Simulation summary

Pd4Al7Co (Fd-3m), far pair | r2SCAN | shortest distance between the two Co atoms: 5.091 Å
Al₅Rh₂Hf (No. 139), (100)-oriented surface, 8.1 Å thick film | HSE06 (remark: doubtful: it includes the strain energy of another functional's geometry) | surface energy: 2.03 J/m²